First-principles data

When the hop of a host Cu atom into an adjacent Cu vacancy in AlCu3 (Pmmn) (hop between symmetry-related 4e Cu sites 2.56 Å apart, Δr = (0, 0.5, 0) in crystal coordinates, a < b setting) is calculated with RPBE (remark: not checked against measurements), the energy barrier is 0.59 eV. When Zn on Si's site next to a vacancy of Si in diamond cubic Si (Fd-3m) (charge -1, spin 1/2, about Cs symmetry, nucleus: Zn with 6 Si at 2.72 to 2.78 Å, part of the defect, 2.78 Å from the atom with the most spin) is calculated with DD-PBE0 on HSE06 geometries, the quadrupole coupling eQVzz/h of ⁶⁷Zn is -4.20 MHz and the net spin on the atom (in its Voronoi cell) is 0.015 electrons. We ran harmonic transition-state theory on optB88-vdW//rev-vdW-DF2 on the reaction RuH2(PF3)3* → RuH2(PF3)2* + PF3* on Ru/Si-terminated CsCl-type RuSi(110) (remark: the same calculation in rev-vdW-DF2 missed its lab check on barriers) and found that its log10 of the forward rate constant in s⁻¹ (200 °C) is 4.9, its log10 of the forward rate constant in s⁻¹ (300 °C) is 6.1, its log10 of the forward rate constant in s⁻¹ (400 °C) is 7.0 and its log10 of the backward rate constant in s⁻¹ (300 °C, per site at unit coverages) is 2.2. We ran rev-vdW-DF2 on cyclo[CCH(O)CH2CH2CCHCH2CH]* + O* → cyclo[CCH(O)CH2CH2CCHCHCH]* + OH* on Rh(111) (remark: not checked against measurements) and found that its reaction energy (each species adsorbed separately) is -0.36 eV.